Computed values

Task: estimate the ωB97M-V/SMD//B3LYP-D4 with no outer waters result for the aqueous conversion of [Cd(C2O4)(H2O)4] (octahedral, singlet, ligand bound by 2 carboxyl O) to [Cd(C2O4)(H2O)5] (pentagonal bipyramidal, singlet, ligand bound by 2 carboxyl O) (balanced by liquid water; ligand, in any protonation state: oxalate) (remark: not checked against measurements).
Answer: standard-state Gibbs free energy change (25 °C) 3.5 kJ mol⁻¹

Task: estimate the harmonic transition-state theory on r2SCAN+rVV10//rev-vdW-DF2 result for the reaction AlH3(N(CH3)3)* → AlH2(N(CH3)3)* + H* on Al-terminated θ-CuAl2(001) precovered with 1.1 dmap per nm² (1.83 nm² cell, dmap: 1-dimethylamino-2-propoxide) (remark: the same calculation in rev-vdW-DF2 missed its lab check on clean surfaces' barriers; the surface itself rearranges; may be too fast, as any rise to the separated fragments isn't counted).
Answer: log10 of the forward rate constant in s⁻¹ at 200 °C 6.0, log10 of the forward rate constant in s⁻¹ at 300 °C 7.4, log10 of the forward rate constant in s⁻¹ at 400 °C 8.3 and log10 of the reactive uptake coefficient at 300 °C, excluding site blocking by the layer 0.0

Task: estimate the rev-vdW-DF2 result for an overlayer of (CH₃)₃CN on Si-terminated Mo₅Si₃(110) (lateral cell area: 1.68 nm²) (remark: not checked against measurements).
Answer: adlayer formation energy per adsorbate at 4.2 nm⁻², from CH₄(g), NH₃(g) and H₂(g) 2.19 eV

Q: What does r2SCAN+rVV10//rev-vdW-DF2 give for the sublimation 1/2 Al2(C7H17N2O)2(Me)4(s) → AlC9H23N2O(g) (C7H17N2O has SMILES CN(C)CC([O-])CN(C)C) (molecular crystal, space group P-1, 1 formula unit per primitive cell, hypothetical packing copied from the In analogue, an ordered model of a disordered crystal) (remark: the same calculation in rev-vdW-DF2 missed its lab check on differences between like compounds)?
A: The static energy of sublimation ΔE_sub, phonons and molecular vibrations excluded is 144.1 kJ mol⁻¹ and the approximate solid-to-gas enthalpy change at 298 K (static energy change − 2RT) is 139.1 kJ mol⁻¹.